Calculated properties

Task: estimate the PET-MAD-S 1.6 (machine-learned potential) result for Mg1 S2 Zn1 [P4/mmm].
Answer: formation energy per atom -1.2 eV atom⁻¹

Q: What does DFT (PBE) give for Ca2 O6 Ti1 Zr1 [P4/mmm] (remark: doubtful: it includes the strain energy of another functional's geometry)?
A: The formation energy per atom is -3.1 eV atom⁻¹.

Q: What does DFT (PBE) give for Ni2 Pd1 Pt1 Si4 [Pm] (remark: doubtful: it includes the strain energy of another functional's geometry)?
A: The formation energy per atom is -0.5 eV atom⁻¹.

Task: estimate the PBE+D4 result for Ag2 K3 O2 Rb3 [P4mm].
Answer: formation energy per atom -0.5 eV atom⁻¹

Q: What does r2SCAN meta-GGA give for PbSi4C3Ge2 [P3m1] (remark: doubtful: it includes the strain energy of another functional's geometry)?
A: The formation energy per atom is 0.1 eV atom⁻¹.

Task: estimate the r2SCAN meta-GGA result for Mn1 Na1 O2 [P-1] (remark: doubtful: it includes the strain energy of another functional's geometry).
Answer: formation energy per atom -2.1 eV atom⁻¹

Task: estimate the TPSS result for As1 Ba2 O6 Ta1 [Fm-3m].
Answer: formation energy per atom -2.5 eV atom⁻¹

Task: estimate the SCAN result for cubic Rb3Bi [Fm-3m].
Answer: formation energy per atom -0.4 eV atom⁻¹

Q: What does DFT (PBEsol) give for orthorhombic CsPbBr<sub>3</sub>?
A: The formation energy per atom is -1.4 eV atom⁻¹.

Q: What does MACE-MPA-0 (machine-learned potential) give for Cu2ZnSiSe4 [I-42m]?
A: The formation energy per atom is -0.4 eV atom⁻¹.

Task: estimate the DFT-LDA result for Br3 Cl1 K4 [Im-3m] (remark: doubtful: it includes the strain energy of another functional's geometry).
Answer: formation energy per atom -2.0 eV atom⁻¹

Task: estimate the DFT-LDA result for spinel CuCr<sub>2</sub>S<sub>4</sub> (initial space group I41/amd) (remark: doubtful: it includes the strain energy of another functional's geometry).
Answer: formation energy per atom -0.6 eV atom⁻¹